Simulation summary

hexagonal GaN, Mn_Ga–Va_Ga pair, charge +1, spin 2, about C1 symmetry, nucleus: Ga with 4 N at 1.92 to 1.95 Å, 5.57 Å from the atom with the most spin by HSE06 (remark: a state with opposed spins is lower; the ground state is unsure) -> quadrupole coupling eQVzz/h of ⁶⁹Ga 11.8 MHz, field-gradient asymmetry η 0.66, net spin on the atom (in its Voronoi cell) -0.005 electrons, net s spin on the atom (in its PAW sphere) -0.006 electrons, net p spin on the atom (in its PAW sphere) -0.011 electrons, net d spin on the atom (in its PAW sphere) 0.009 electrons
β-Ga2O3 (C2/m), Be on Ga's site next to a vacancy of O, charge 0, spin 1/2, on the Ga site with 4 O at a mean 1.84 Å and the O site with 3 Ga at a mean 1.91 Å, about Cs symmetry, nucleus: Ga with 4 O at 1.83 to 1.88 Å, 3.42 Å from the atom with the most spin by PBEsol on HSE06 geometries (remark: this charge is never the stable one) -> quadrupole coupling eQVzz/h of ⁶⁹Ga 17.2 MHz, net spin on the atom (in its Voronoi cell) 0.016 electrons